compound & symmetry & system & functional & highest principal lattice thermal conductivity at 600 K from the Peierls–Boltzmann equation with the HSE06 hybrid functional [W m⁻¹ K⁻¹] & average lattice thermal conductivity without isotope scattering at 600 K from the Boltzmann transport equation using HSE06 [W m⁻¹ K⁻¹] & Γ_4ph/Γ_total of heat-carrying modes (600 K, BTE, HSE06) [%] & phonon mean free path at which the normalized cumulative κ_L reaches 0.5 (BTE with HSE06, T = 600 K) [nm] & lattice contribution to the a-axis thermal conductivity at 600 K (HSE06 + BTE) [W m⁻¹ K⁻¹] & κ_L along b at 600 K (BTE, HSE06) [W m⁻¹ K⁻¹] \\
\hline
orthorhombic perovskite ZrSrO3 & Pnma & temperature: 600 & HSE & 2.23 & 2.21 & 19.3 & 7.6 & 2.17 & 2.23 \\
chalcopyrite ZnGeP2 & - & temperature: 600 & HSE & 18.71 & 18.67 & 16.3 & 217.9 & 17.77 & 17.77 \\